1. trigonal Al$_{2}$AsB$_{6}$P$_{7}$ in P3m1, no. 156: r2SCAN meta-GGA ΔE$_{f}$ -0.26 eV/atom
2. monoclinic ordered PtSi$_{0.75}$Ge$_{0.25}$ in Pm, no. 6, +1.5% biaxial strain in the (001) plane: r2SCAN meta-GGA maximum first-shell Pt–neighbour separation r$_{max}$ 3.053 Å, (001) out-of-plane strain -1.377 %